Crystal; System; Functional; Remark; Result
free pair of neutral neon and germanium atoms; lowest electronic state found, head-on collision, by centre-of-mass energy; scalar-relativistic Hartree-Fock; not checked against measurements; "distance of closest approach (at 1 eV) 1.991 Å; distance of closest approach (at 3 eV) 1.658 Å; distance of closest approach (at 10 eV) 1.344 Å; distance of closest approach (at 30 eV) 1.102 Å; distance of closest approach (at 100 eV) 0.865 Å; distance of closest approach (at 300 eV) 0.646 Å"
Cu surface vacancy at the fcc Cu (210) surface; ideal cut; r2SCAN meta-GGA; "not checked against measurements; this ideal face wouldn't be stable in equilibrium"; "Vineyard attempt frequency (along [001]) 32 THz; magnitude of the saddle's imaginary frequency (along [001]) 1.8 THz"
hydroxylated (-111) surface of monoclinic ZrO2, with 4.5 bridging OH groups per nm²; "reaction [C4H10O3P]H* + HfCl4 → [C4H10O3P]HfCl3* + HCl at a full inhibitor layer of butylphosphonic acid (bound by BuPO3H2 + OH* → PC4H10O3* + H2O; 4.5 per nm²), less one molecule per cell,, 1.33 nm² cell"; r2SCAN+rVV10; "an unconfirmed saddle; the reference layer relaxed to a lower form"; "reacting H-Cl distance at the transition state 1.43 Å; reacting Hf-O distance at the transition state 2.09 Å; reacting O-H distance at the transition state 1.40 Å; reacting Hf-Cl distance at the transition state 2.61 Å"
(2×1)-reconstructed Si(100) surface with each dimer atom capped by one H; "C atom (in C10H14IrO4; bonded to H and 2 C; one of 2 alike) of the adsorbed product of the step Si-H* + Ir(acac)3 → Si-Ir(acac)2* + Hacac, coverage 0.85 per nm²"; PBEsol ΔSCF on r2SCAN+rVV10 geometries; "not checked against measurements; the product may have lower forms"; core-level C 1s binding-energy shift (relative to C bonded to H and 2 C in gaseous Ir(acac)3) -0.19 eV
reactant complex of the gas-phase reaction HfI4 + Si(OH)3(Si(OH)3) → Hf(Si(OH)3)I3 + SiI(OH)3; "singlet; second reactant: a molecular model of an oxygen vacancy, which is an Si-Si bond; surface modeled: silica"; r2SCAN-D4//ωB97X-D3(BJ); not checked against measurements; enthalpy at 298 K relative to the separated reactants -111.6 kJ/mol
Si0.5Ge0.5(100)-(2×1), with one H on each dimer atom, then modified (H replaced by F: 3.3 per nm²); recoil ejection of F from the surface, kick along the outward normal to the F atom, which has 1 F-Si bond to the surface and is outermost, 1.22 nm² cell at 0 K, one trajectory after a recoil of 6.813 eV; r2SCAN molecular dynamics; -; "greatest force pulling the F back 3.98 eV/Å; rise of the F at the greatest force 0.45 Å; angle of its flight from the normal (as the F comes clear) 16 degrees; kinetic energy of its lateral motion (as the F comes clear) 0.07 eV; kinetic energy of the slab (as the F comes clear) 0.37 eV; largest displacement in the slab (as the F comes clear) 0.47 Å"
clean TiN(100) versus amorphous SiO2 with a surface OH density of 4.1 per nm²; "initial uptake of bis(ethylbenzene)molybdenum after the inhibitor butanethiol (100 Pa; a full layer wherever it stays), precursor at 10 Pa"; transition-state theory on r2SCAN+rVV10 (no better than guessing on published processes); "this method missed its lab check on sticking probabilities; first steps on ideal surfaces, not a film's selectivity; one patch of a glass that a learned potential made; the limits are for a further step that takes 1 s or no time; the slab has a lower form; this approach missed its lab check on selectivity; uptake on SiO2 is rough; uptake on TiN(100) is rough"; "lower limit of log10 of the uptake rate on TiN(100) over that on SiO2 (150 °C) -46.6; lower limit of log10 of the uptake rate on TiN(100) over that on SiO2 (250 °C) -37.7; lower limit of log10 of the uptake rate on TiN(100) over that on SiO2 (350 °C) -31.6; upper limit of log10 of the uptake rate on TiN(100) over that on SiO2 (150 °C) -45.1; upper limit of log10 of the uptake rate on TiN(100) over that on SiO2 (250 °C) -33.9; upper limit of log10 of the uptake rate on TiN(100) over that on SiO2 (350 °C) -26.2"
Ti(HN(CH3)2)(N(CH3)2)CpN adsorbed on N/Ti-terminated TiN(100); -; rev-vdW-DF2; some starts fell apart, so it may be short-lived; "shortest bond from adsorbate Ti to surface Ti 3.34 Å; shortest bond from adsorbate N to surface Ti 1.90 Å; longest Ti-N bond length within the adsorbate 2.18 Å; longest C-N bond length within the adsorbate 1.48 Å; longest Ti-C bond length within the adsorbate 2.55 Å; longest C-C bond length within the adsorbate 1.43 Å"